When *CH2NH → *CH2N + *H on RuAl(100) (Al-terminated) is calculated with optB88-vdW//rev-vdW-DF2 (remark: not checked against measurements), the reaction energy (each species adsorbed separately) is 0.21 eV.
We ran DD-r2SCAN on Mo on the Hf site in m-hafnium dioxide (net spin 0 μB at charge +2 and 1 μB at charge +1) (remark: such values missed their lab check) and found that its emission width at 0 K (electron capture at charge +2) is 0.56 eV.
We ran r2SCAN+rVV10 on NH on clean CoSi2(111) with a Si-Co-Si trilayer termination (coverage 0.91 per nm², intact) (remark: a bond of the surface opens) and found that its deformation energy of the surface is 0.91 eV, its deformation energy of the adsorbate is 0.01 eV, its interaction energy of the deformed adsorbate and surface is -5.76 eV, its nonlocal dispersion term of the adsorption energy is -0.18 eV, its zero-point energy change on adsorption is 0.20 eV and its highest harmonic wavenumber of the adsorbate is 3410 cm-1.
When a Ga atom (neighbours O at 1.85, 1.85 and 1.88 Å; H at 1.64 Å; nearest metal Ga at 3.03 Å; 1.64 Å from the defect) at an O vacancy holding two H (charge +2; as one H on metal and a hydroxyl; the missing O was bonded to 1 In, 1 Ga and 1 Zn; nearest metals Ga at 1.8 Å, In at 2.1 Å, Zn at 2.6 Å, Ga at 3.1 Å and Zn at 3.8 Å) in InGaZnO4 in a low-density amorphous state at 4.75 g/cm³ is calculated with DFT (r2SCAN) (remark: such values missed their lab check; a learned potential made the glass), the quadrupole coupling C_Q of ⁷¹Ga is 10.9 MHz and the field-gradient asymmetry η is 0.55.